Task: estimate the r2SCAN with HSE06 band edges result for Si on N's site in Sr2VN3 (C2/c) (site 8f at 0.22 0.34 0.37).
Answer: E(+3/+2) - E$_{VBM}$ 0.78 eV, E$_{CBM}$ - E(+3/+2) 1.76 eV, E(+2/+1) - E$_{VBM}$ 1.07 eV, E$_{CBM}$ - E(+2/+1) 1.47 eV, E(+1/-1) - E$_{VBM}$ 1.84 eV and E$_{CBM}$ - E(+1/-1) 0.70 eV

Task: estimate the hybrid DFT (HSE06) result for a Tb-for-Ca substitution (Tb$_{\mathrm{Ca}}$) in trigonal CaCu$_{2}$S$_{2}$ (P$\bar{3}$m1) (remark: further charges may be stable; 4f levels left out).
Answer: E(+1/0) - E$_{VBM}$ 2.40 eV and E$_{CBM}$ - E(+1/0) 0.02 eV

Q: What does r2SCAN+rVV10 with HSE06 band edges give for I vacancy in ReI3 (P21/m) (site 4f at 0.15 0.59 0.98)?
A: The emission linewidth at room temperature for hole capture by the 0 charge state is 0.25 eV.

Task: estimate the r2SCAN+rVV10 result for a neutral O vacancy (V$_{\mathrm{O}}$) in triclinic C$_{22}$H$_{24}$N$_{4}$NiO$_{8}$ (P$\bar{1}$) (O-rich chemical potentials, position 2i, (x, y, z) = (0.16, 0.53, 0.09)).
Answer: unrelaxed defect formation energy 6.38 eV and ΔM$_{tot}$ 0.0 Bohr magnetons

Task: estimate the r2SCAN with HSE06 band edges result for Bi vacancy in Bi2Al4O9 (Pbam).
Answer: E(-2/-3) - E$_{VBM}$ 2.15 eV and E$_{CBM}$ - E(-2/-3) 1.94 eV

Q: What does r2SCAN+rVV10 with HSE06 band edges give for interstitial Al in Al4SnSe7 (Pc) (remark: further charges may be stable)?
A: The zero-phonon line for electron capture in charge state +2 is 2.17 eV, the Franck–Condon relaxation energy on electron trapping by the +2 charge state is 0.58 eV, the mean energy of the phonons coupled to electron capture by a center of charge +2 is 25 meV, the classical CC-diagram barrier to nonradiative electron trapping by a defect of charge +2 is 1.10 eV, the PL peak position for radiative electron capture by the +2 charge state is 1.60 eV and the PL FWHM (300 K, electron capture, initial charge +2) is 0.42 eV.

Task: estimate the r2SCAN with HSE06 band edges result for a La vacancy (V$_{\mathrm{La}}$) in orthorhombic Sr$_{2}$LaGaO$_{5}$ (Fmmm) (in the growth limit that most favours this defect).
Answer: defect formation energy ΔH$_{D}$,q (q = +1, E$_{F}$ = E$_{V}$) 3.40 eV, defect formation energy ΔH$_{D}$,q (q = 0, E$_{F}$ = E$_{V}$) 3.45 eV and defect formation energy ΔH$_{D}$,q (q = -3, E$_{F}$ = E$_{V}$) 6.26 eV

Task: estimate the DFT (r2SCAN) result for a neutral Si vacancy (V$_{\mathrm{Si}}$) in chalcopyrite BeSiAs$_{2}$ (I$\bar{4}$2d) (under silicon-rich conditions) (remark: ends as As on Si's site beside a vacancy of As).
Answer: E$_{f}$ 3.08 eV

Q: What does DFT (r2SCAN) give for the (111) cubic TiCoPtZn surface (F$\bar{4}$3m) (outermost layer Zn, subsurface Pt)?
A: The work function Φ is 4.68 eV.

Task: estimate the r2SCAN with HSE06 band edges result for a Ba vacancy (V$_{\mathrm{Ba}}$) in orthorhombic BaCu$_{6}$Ge$_{2}$S$_{8}$ (Pbcm) (in the growth limit that most favours this defect) (remark: further charges may be stable).
Answer: defect formation energy ΔH$_{D}$,q (q = -2, E$_{F}$ = E$_{V}$) 2.83 eV

Q: What does r2SCAN+rVV10 with HSE06 band edges give for a S-for-Se substitution (S$_{\mathrm{Se}}$) in monoclinic BiSe$_{2}$ (C2/m) (Wyckoff 4i, x = 0.31, y = 0, z = 0.38, growth conditions giving the defect its lowest formation energy)?
A: The formation energy with the Fermi level at midgap is 0.03 eV.

Task: estimate the r2SCAN+rVV10 with HSE06 band edges result for substitutional Tb on the Ag site in CsAgHfTe3 (P2_1/m) (remark: further charges may be stable; 4f levels left out).
Answer: E(+2/+1) - E$_{VBM}$ 0.38 eV and E$_{CBM}$ - E(+2/+1) 0.40 eV